First-principles data

Within DFT (r2SCAN), a Cu_Au center (5-fold site) in Sr2Au3Sn4Ge in C222 (site fraction 1/9) is found to have a substitution energy of 0.6 eV. Within DFT (PBEsol), a Ti_Ta center (site 2 of 7) in Ta15Nb in Cmmm (site fraction 1/45) is found to have a substitution energy of 0.1 eV. Co substituting for Rh in Rh2In9 in P21/c (1 in 8) was studied in DFT (r2SCAN), where its substitution energy equals 1.7 eV. A Sn_Ga center (site 1 of 4) in Ga4PSb3 in R3m (site fraction 1/16) was studied in r2SCAN+D3(BJ)-ATM, where its substitution energy equals 1.2 eV. A Ge_Si center in HfNi2Si2 in I4/mmm (site fraction 1/18) was studied in DFT (PBEsol), where its substitution energy equals 0.7 eV. A Ge_Al center in copper aluminate (CuAl2O4) in I41/amd (site fraction 1/8) was studied in DFT (PBEsol), where its substitution energy equals 2.6 eV. Within r2SCAN+SOC, a Cl_C center in tetragonal yttrium dicarbide (site fraction 1/16) (remark: doubtful: it includes the strain energy of another functional's geometry) is found to have a substitution energy of 1.4 eV. Within rVV10, W substituting for Pt (site 3 of 3) in PtS in P42/m (1 in 16) (remark: doubtful: it includes the strain energy of another functional's geometry) is found to have a substitution energy of 2.4 eV. Within DFT (PBEsol), a Ca_Mg center in magnesium cyanamide (MgCN2) in R-3m (site fraction 1/16) is found to have a substitution energy of -0.8 eV. A Fe_Cr center in CrMnAl in I4mm (site fraction 1/9) was studied in DFT (PBEsol), where its substitution energy equals -0.1 eV. A Cu_Co center (next to 4 Al and 4 Co) in Co3Al in Fm-3m (site fraction 1/24) was studied in hybrid DFT (HSE06) (remark: doubtful: it includes the strain energy of another functional's geometry), where its substitution energy equals 0.2 eV. Within SevenNet-l3i5 (machine-learned potential), Bi substituting for Co in Heusler FeCo2Ge in Fm-3m (1 in 16) is found to have a substitution energy of 3.9 eV.